Crystal; System; Method; Remark; Ga 1s BE shift (initial state only) vs. mean Ga BE of the defect-free film [eV]; Initial-state contribution to the Ga 1s binding energy shift, referenced to the same atom with no defect present [eV]
InGaZnO4 in the amorphous state; "Ga atom (bonded to 4 O; 3.30 Å from the defect) at interstitial H (charge -1; as H on metal; nearest metals Zn at 1.8 Å, In at 1.8 Å, In at 2.6 Å, In at 3.2 Å and Ga at 3.3 Å)"; r2SCAN; "not checked against measurements; a learned potential made the glass; usually not the lowest form at this charge; includes a lasting rearrangement of the glass; without the cell's charged background, about 0.2 eV higher per unit of positive charge; with the core hole its sign may differ"; 0.08; -0.01